First-principles data

Within r2SCAN+rVV10, a single Ru adatom on one layer of pseudomorphic Pd on Cu(111) (remark: a lower site may have been missed; the adatom is metastable, as it's lower once it enters or rearranges the surface; the adatom is partly embedded, or the surface buckles under it; the added element's arrangement is assumed) is found to have an energy change on exchange with a top-layer atom of -0.867 eV.